compound & space group & system & theory & remark & result \\
\hline
triclinic BiO4Ta & P-1, #2 & Ir-on-Ta substitution (site 1 of 2), 1 in 4 & HSE12 & - & calculated ε(lowest unoccupied) − ε(highest occupied) 2.056 eV; total magnetization of the cell 2 μB; maximum local spin moment 0.868 μB \\
monoclinic AuIn3Sr2 & Cm, #8 & (010)-oriented surface, 9.7 Å film & PET-OMat-S (machine-learned potential) & - & E_surf 0.59 J m-2 \\
cubic NdPd3S4 & Pm-3n, #223 & neutral vacancy on the Nd sublattice, 32-atom cell & r²SCAN & - & density of states within about 0.4 eV of the Fermi energy 0.192 states/eV per atom; near-EF spin polarization 3.12 %; total magnetization of the cell 8.986 μB; maximum local spin moment 2.712 μB \\
trigonal ordered Ba0.5Ca0.5AuAs & P-3m1, #164 & (11-20)-oriented surface, 6.7 Å film & HSEsol+SOC & doubtful: it includes the strain energy of another functional's geometry & E_surf 0.92 J m-2 \\
tetragonal Pd4Pt & I4/m, #87 & (110)-oriented surface, 4.3 Å film & r²SCAN & - & E_surf 1.85 J m-2 \\
Pt5TlAs & P4/mmm & neutral As vacancy, 28-atom cell & LAK & - & density of states within about 0.4 eV of the Fermi energy 0.550 states/eV per atom \\
orthorhombic ordered Mg0.25Cd0.75S0.5Se0.5 & Amm2, #38 & neutral vacancy on the S sublattice (next to 2 Cd and 2 Mg), 32-atom cell, from the pure elements & GGA-PBEsol & - & ΔEf 3.27 eV \\
trigonal Co2NiSi5V & P3m1, #156 & (11-20)-oriented surface, 7.5 Å film & r2SCAN+rVV10 & - & density of states within about 0.2 eV of the Fermi energy 0.408 states/eV per atom \\
monoclinic Pb6S2Se3Te & Pm, #6 & Ge-on-Pb substitution (site 5 of 6), 1 in 12 & SevenNet-l3i5 (machine-learned potential) & - & substitution energy E_sub 0.82 eV \\
rhombohedral Al5As4In2P3 & R3m, #160 & Sn-on-P substitution (next to 4 Al), 1 in 9 & r²SCAN & - & total magnetization of the cell 1 μB; maximum local spin moment 0.163 μB \\
rhombohedral CrS2 & R3m, #160 & 2D form, 2 layers & rMGGAC & - & valence band maximum below the vacuum level 5.93 eV \\
triclinic Mn2RhSe4 & P1, #1 & neutral interstitial H atom, 35-atom cell, from the pure elements & r²SCAN & - & ΔEf 0.75 eV \\
monoclinic N6YZr5 & C2/m, #12 & (010)-oriented surface, 9.7 Å film & r²SCAN & - & E_surf 2.98 J m-2 \\
monoclinic AsBi3Se3 & P21/m, #11 & Cl-on-Se substitution (site 1 of 3), 1 in 12 & MS1 & doubtful: it includes the strain energy of another functional's geometry & substitution energy E_sub -0.94 eV \\
monoclinic ordered In0.5Ga0.5P0.5As0.5 & P2, #3 & neutral In antisite on the As site (site 2 of 2), 24-atom cell, from the pure elements & GGA-PBEsol & doubtful & ΔEf 1.98 eV \\
monoclinic ordered Cd0.2Zn0.8S0.4Te0.6 & Cm, #8 & (010)-oriented surface, 8.3 Å film & r²SCAN & - & E_surf 0.32 J m-2 \\
θ-NTa & - & Pd-on-Ta substitution, 12.5% Pd & PBEsol+DMFT & - & largest screened d-shell local moment in the paramagnetic phase 0.005 μB; largest instantaneous d-electron local moment 0.767 μB \\
Si7Ge2Sn5 & P1 & neutral Si-on-Sn antisite (site 3 of 5), 42-atom cell, from the pure elements & SG4 & doubtful: it includes the strain energy of another functional's geometry & ΔEf 0.08 eV \\
tetragonal O3SrTi & - & Ir-on-Sr substitution, 1 in 8 & r2SCAN+D3(BJ)-ATM & - & total magnetization of the cell 3 μB; maximum local spin moment 2.138 μB \\
LaTaO4 & Cmc21 & H substituting for O (site 3 of 4), 1 in 16 & r²SCAN & doubtful: it includes the strain energy of another functional's geometry & substitution energy E_sub 5.38 eV \\
orthorhombic Ba2PdSr3 & Immm, #71 & - & GGA-PBEsol & - & ΔHf -0.20 eV atom⁻¹ \\
monoclinic Au4Bi2Ge & P21/m, #11 & neutral Au antisite on the Bi site (next to 6 Au and 1 Ge), 28-atom cell & HSE & - & density of states within about 0.4 eV of the Fermi energy 0.338 states/eV per atom \\
orthorhombic ordered Cd0.2Zn0.8S0.6Te0.4 & Imm2, #44 & (010)-oriented surface, 8.1 Å film & r2SCAN+D3(BJ)-ATM & - & valence band maximum below the vacuum level 5.06 eV \\
La3CoGaS7 & P63 & neutral S vacancy (site 3 of 3), 24-atom cell, from the pure elements & AM05 & doubtful: it includes the strain energy of another functional's geometry & ΔEf 2.90 eV \\
monoclinic AgBPt2 & P21/m, #11 & Pb-on-Ag substitution, 1 in 8 & BLYP & doubtful: it includes the strain energy of another functional's geometry & substitution energy E_sub 0.75 eV \\
RaAl2Te4 & I422 & K substituting for Ra, 1 in 4 & r²SCAN & - & substitution energy E_sub 2.78 eV \\
rhombohedral Mg4Zn3 & R-3, #148 & Ag-on-Mg substitution (next to 8 Mg and 6 Zn), 1 in 16 & GGA-PBEsol & - & substitution energy E_sub -0.65 eV \\
Fe8Co2Ni5Pt & I-42m & middle pair & MACE-MPA-0 (machine-learned potential) & - & pair interaction energy (negative = attractive) -0.041 eV \\
HfO2 & P42/nmc & W substituting for Hf, 25% W & SOGGA & - & total magnetization of the cell 2 μB; maximum local spin moment 1.533 μB \\
triclinic ordered In0.8Ga0.2P0.4Sb0.6 & P1, #1 & neutral vacancy on the P sublattice (next to 4 In), 30-atom cell, from the pure elements & MS-B86bl & doubtful: it includes the strain energy of another functional's geometry & ΔEf 2.09 eV \\
orthorhombic ordered Hf0.5Zr0.375Ti0.125 & Pmn21, #31 & - & r2SCAN+SOC & - & density of states within about 0.4 eV of the Fermi energy 0.965 states/eV per atom \\
tetragonal Pt6TiZn & P4/mmm, #123 & - & r²SCAN & - & unit-cell parameter a 3.921 Å; cell length c 7.764 Å; crystal density 17.86 g cm⁻³; mean NN distance 2.750 Å; average distance from Zn to its 12 nearest neighbors 2.774 Å \\